Simulation summary

## GaAlAg<sub>6</sub>Mg<sub>8</sub> (No. 139)
hybrid DFT (HSE06) results
remark: doubtful: the cell and its end members may not have kept one structure
energy of mixing ΔE<sub>mix</sub> (reference states: Mg<sub>4</sub>Ag<sub>3</sub>Ga and Mg<sub>4</sub>Ag<sub>3</sub>Al, both in space group P4/mmm): 1.615 meV/atom